1. formation of 2 N* from N2* on the Si-terminated (112) facet of tetragonal MoSi2 initially covered by 9.7 N adatoms per nm², 1.24 nm² cell: harmonic transition-state theory on r²SCAN+rVV10//rev-vdW-DF2 (remark: the same calculation in rev-vdW-DF2 missed its lab check on clean surfaces' barriers; the surface itself rearranges; the layer rearranges into a lower form than its reference; the layer has a lower arrangement that the search missed; may include a further rebuilding of the surface) lg(k_rev/s⁻¹) at 300 °C, site-normalised, unit coverages -1.1
2. the reaction Si2H6* → 2 SiH3* on Mo(110) precovered with 8.0 O per nm², 1.12 nm² cell: harmonic transition-state theory on r²SCAN+rVV10//rev-vdW-DF2 (remark: the same calculation in rev-vdW-DF2 missed its lab check on clean surfaces' barriers; the layer rearranges into a higher form than its reference, and a lower one may exist; an adsorbed state may be short-lived) lg(k_rev/s⁻¹) at 300 °C, site-normalised, unit coverages 3.6